First-principles data

| formula | space group | case | method | remark | result |
|---|---|---|---|---|---|
| ZrYGe | I4/mmm | As on the Ge site, 1 in 10 | r²SCAN | - | density of states within about 0.4 eV of the Fermi level 0.967 states/eV per atom |
| AgTi2 | I4/mmm | Au on the Ti site, 1 in 18 | GGA-PBEsol | - | density of states within about 0.4 eV of the Fermi level 0.855 states/eV per atom |
| SnGaAuZr | Pmmm | Al on the Ga site, 1 in 8 | GGA-PBEsol | - | density of states within about 0.4 eV of the Fermi level 0.426 states/eV per atom |
| L12 FeNi3 | Pm-3m | Pb on the Ni site, 1 in 24 | AM05 | - | density of states within about 0.4 eV of the Fermi level 0.980 states/eV per atom; spin polarisation near the Fermi level -62.90 %; largest spin moment on one atom 2.862 μB |
| Cu4Ca2GeAs3 | C222 | P on the As site (4-fold site), 1 in 9 | LDA | - | density of states within about 0.4 eV of the Fermi level 0.286 states/eV per atom |
| SnGaMg5 | P4/mmm | Si on the Ga site, 1 in 8 | GGA-PBEsol | doubtful | density of states within about 0.4 eV of the Fermi level 0.286 states/eV per atom |
| SnCd3Te4 | Pm-3m | - | r²SCAN | - | density of states within about 0.4 eV of the Fermi level 0.180 states/eV per atom; shear modulus (Hill average) 25.65 GPa; Young's modulus (Hill average) 66.10 GPa; energy of mixing from SnTe and CdTe in the Fm-3m structure -12.04 meV/atom; Poisson's ratio (Hill average) 0.288; longitudinal speed of sound in a polycrystal 3.529 km/s |
| Sn3VSSe7 | Cm | - | BEEF-vdW | - | density of states within about 0.4 eV of the Fermi level 0.405 states/eV per atom; spin polarisation near the Fermi level 40.59 %; largest spin moment on one atom 1.122 μB |
| FeCo2Si | Fm-3m | Sb on the Si site, 1 in 8 | r²SCAN | doubtful | density of states within about 0.4 eV of the Fermi level 0.415 states/eV per atom; spin polarisation near the Fermi level -33.17 % |
| NbMo3S4Se4 | P-6m2 | As substituting for Se (next to 3 Nb), 1 in 16 | rVV10 | - | density of states within about 0.4 eV of the Fermi level 0.251 states/eV per atom |
| TaHf2Mg3N6 | C2/m | - | r2SCAN+rVV10 | - | density of states within about 0.4 eV of the Fermi level 0.157 states/eV per atom |
| Sc5Rh2Au | Fmmm | neutral Au vacancy, 32-atom cell | HSE | - | density of states within about 0.4 eV of the Fermi level 0.669 states/eV per atom |
| La4GeP2Se | P2/m | neutral interstitial La, 32-atom cell | GGA-PBEsol | - | density of states within about 0.4 eV of the Fermi level 0.353 states/eV per atom |
| Ga7ZnCa2 | P-4m2 | neutral C at an interstitial site, 30-atom cell | r²SCAN | - | density of states within about 0.4 eV of the Fermi level 0.235 states/eV per atom |
| InRhIrTi | I-4m2 | Mo on the Ti site, 1 in 8 | HSE | - | density of states within about 0.4 eV of the Fermi level 0.266 states/eV per atom; spin polarisation near the Fermi level 5.20 %; largest spin moment on one atom 0.896 μB |
| V3Cr4 | R3m | - | HSE12s | doubtful: it relaxed to a cell whose proportions differ from the given one's by over 8% | density of states within about 0.4 eV of the Fermi level 0.520 states/eV per atom |
| AuPt2Mg3 | P4/mmm | neutral Pt vacancy, 54-atom cell | HSE12s | - | density of states within about 0.4 eV of the Fermi level 0.219 states/eV per atom |
| Rh3Ta | R-3m | - | LDA | - | density of states within about 0.4 eV of the Fermi level 0.581 states/eV per atom |
| Sn2TaS2Se4 | P3m1 | neutral Se vacancy (site 2 of 4), 36-atom cell | r2SCAN+D3(BJ) | - | density of states within about 0.4 eV of the Fermi level 0.248 states/eV per atom |
| Fe5Co7Pt2 | C2/m | neutral Pt-on-Fe antisite (next to 8 Co), 28-atom cell | r²SCAN | - | density of states within about 0.4 eV of the Fermi level 0.631 states/eV per atom; spin polarisation near the Fermi level -58.91 %; net spin moment of the cell 54.75 μB; largest spin moment on one atom 3.111 μB |
| La2Ir3Ga | R-3m | neutral La vacancy, 24-atom cell | rev-vdW-DF2 | - | density of states within about 0.4 eV of the Fermi level 0.590 states/eV per atom |
| Sr3Mg4Au4 | Immm | neutral Mg-on-Au antisite (8-fold site), 33-atom cell | GGA-PBEsol | - | density of states within about 0.4 eV of the Fermi level 0.518 states/eV per atom |
| Mo2WNbSe8 | Imm2 | neutral Mo on the Se site (site 4 of 4), 24-atom cell | r2SCAN+rVV10 | - | density of states within about 0.4 eV of the Fermi level 0.144 states/eV per atom |
| Zr7C3N4 | C2/m | neutral interstitial N, 42-atom cell | HISS | - | density of states within about 0.4 eV of the Fermi level 0.204 states/eV per atom |